First-principles data

We ran r²SCAN on hafnium-site europium (Eu_{Hf}) in melt-quenched amorphous HfO2 (mean over sites) (remark: the same calculation in HSE06 failed its lab check; a learned potential made the glass) and found that its acceptor ionization energy (0/1-) is 0.35 eV and its (1-/2-) thermodynamic transition level above the valence band edge is 3.12 eV.
We ran r²SCAN+rVV10 on melt-quenched amorphous AsSeS (atomic ratio As:Se:S = 22:49:29) (remark: a learned potential made the glass) and found that its harmonic heat capacity at 100 K is 0.250 J/g·K, its harmonic heat capacity at 150 K is 0.303 J/g·K, its harmonic heat capacity at 200 K is 0.333 J/g·K, its harmonic heat capacity at 250 K is 0.349 J/g·K, its harmonic heat capacity at 300 K is 0.360 J/g·K and its harmonic heat capacity at 400 K is 0.371 J/g·K.